Task: estimate the r²SCAN+rVV10 result for AsO<sub>2</sub> (#2).
Answer: second-order elastic constant C<sub>11</sub> 78.0 GPa, second-order elastic constant C<sub>12</sub> 10.0 GPa, second-order elastic constant C<sub>13</sub> 33.4 GPa, second-order elastic constant C<sub>22</sub> 40.4 GPa, second-order elastic constant C<sub>23</sub> 20.7 GPa and second-order elastic constant C<sub>33</sub> 143 GPa

Task: estimate the r2SCAN result for Ba3Pd4In2 (C2/m).
Answer: second-order elastic constant C<sub>46</sub> 2.8 GPa

Task: estimate the r2SCAN result for triclinic Li₃CuB₃O₇ (P1̄).
Answer: second-order elastic constant C<sub>44</sub> 52.9 GPa, second-order elastic constant C<sub>55</sub> 27.8 GPa, second-order elastic constant C<sub>66</sub> 25.7 GPa, second-order elastic constant C<sub>14</sub> 4.2 GPa, second-order elastic constant C<sub>15</sub> 8.9 GPa and second-order elastic constant C<sub>16</sub> 11.3 GPa

Q: What does r²SCAN+rVV10 give for ZrGeF<sub>6</sub> (#13)?
A: The second-order elastic constant C<sub>11</sub> is 112 GPa, the second-order elastic constant C<sub>12</sub> is 23.7 GPa, the second-order elastic constant C<sub>13</sub> is 44.9 GPa, the second-order elastic constant C<sub>22</sub> is 35.0 GPa, the second-order elastic constant C<sub>23</sub> is 22.8 GPa and the second-order elastic constant C<sub>33</sub> is 173 GPa.